Computed values

LiAgLu₂Te₄ [R3m] / DFT-HSE06 / volume: 30 Å³/atom
RbTaSe₃ [Cmc2₁] / r2SCAN+rVV10 / energy of formation: -1.1 eV/atom
Na₂P₃ [C2/m] / r2SCAN+rVV10 / bulk modulus: 23 GPa
KAgO₂ [Cmcm] / DFT-r2SCAN / volume: 19 Å³/atom
Na3CuC4 [R3m] / DFT-r2SCAN / energy of formation: 0.3 eV/atom
FeAu₃Al₆ [P3m1] / DFT-r2SCAN / theoretical band gap: 0.0 eV
27R-silicon carbide / DFT-PBE / energy of formation: -0.2 eV/atom; vs lab value: SiC (phase not stated): formation enthalpy -65.3 kJ/mol (298 K, marked uncertain)
Y2PtTe2 [R-3m] / DFT-PBE / net moment: 0.0 μB/atom
K₂Pb₂O₃ [I2₁3] / DFT-r2SCAN / energy of formation: -1.4 eV/atom
orthorhombic lead fluoride / DFT-r2SCAN / density: 8.39 g/cm³ / energy above competing phases: 25 meV/atom / cohesive energy: 4.06 eV/atom; vs lab value: density 8.24 g/cm³ (α, orthorhombic), cohesive energy 244.2 kcal/mol, or 3.53 eV per atom (PbCl2 type)
Eu₂ZnH₄Br₂ [C2/c] / DFT-r2SCAN / energy of formation: -1.0 eV/atom
RaSrTh₂O₆ [Pmc2₁] / DFT-r2SCAN / theoretical least direct gap: 4.40 eV
La₂Eu₂C₂Cl₅ [Immm] / r2SCAN+rVV10 (remark: the magnetic order is undecided) / net moment: 1.2 μB/atom
ZrTcP [Pnma] / DFT-r2SCAN / energy of formation: -1.1 eV/atom
HgPd(CN)₂ [I4/mmm] / DFT (LDA) / energy of formation: 0.5 eV/atom
K₂Cu₃O₄ [C2/m] / DFT-r2SCAN / volume: 16 Å³/atom
LaRu2P2 [I4/mmm] / DFT-PBEsol / energy of formation: -1.1 eV/atom
YbZrF6 [Fm-3m] / PBE0 / theoretical least direct gap: 3.26 eV / density: 3.84 g/cm³ / energy above competing phases: -51 meV/atom
RbYTeS [P3̄m1] / DFT-HSE06 / theoretical band gap: 1.5 eV
ScTaNi₂Si₂ [Pmn2₁] / DFT-r2SCAN / volume: 14 Å³/atom
KCo₃Ru₄O₁₂ [Im3̄] / DFT-r2SCAN / largest atomic moment: 1.85 μB / magnetisation: 0.00 T / size of the spin polarisation at Fermi level: 100 %
Pt₃Se₂Br₂ [Immm] / DFT-HSE06 / theoretical band gap: 1.4 eV
Cu₂ZnTiS₄ [I4̄] / r2SCANh / volume: 19 Å³/atom
CuInF₆ [P312] / DFT-r2SCAN / net moment: 0.0 μB/atom
IO₂F (iodyl fluoride) [Pnma] / r2SCAN+D4 / energy of formation: -0.6 eV/atom
Ti₄Nb₃Ga [R3̄m] / DFT-PBE / energy of formation: -0.1 eV/atom
TlAl(SO₄)₂ (thallium aluminum sulfate) [R3̄m] / DFT-r2SCAN / energy of formation: -1.8 eV/atom
LuIn3Cl6 [R3] / DFT-PBE / energy of formation: -1.4 eV/atom
Mg(OH)₂·H₂O [Cm] / vdW-DF-cx / density: 1.99 g/cm³ / energy above competing phases: 51 meV/atom
NOI (nitrosyl iodide) [C2/m] / r2SCAN+rVV10 / net moment: 0.0 μB/atom
Sr₃Zn₂O₄I₂ [I4/mmm] / r2SCAN+rVV10 / energy of formation: -2.2 eV/atom
UAsS [P4/nmm] / DFT-r2SCAN / energy given off in reacting with ice: 0.82 eV per molecule